{"formula": "orthorhombic V3BC", "sg": "Cmcm", "xc": "HSE06", "remark": "doubtful: it includes the strain energy of another functional's geometry", "energy relative to the composition-weighted average of V3C2 and V3B2 in their Cmcm forms [meV/atom]": -168.1}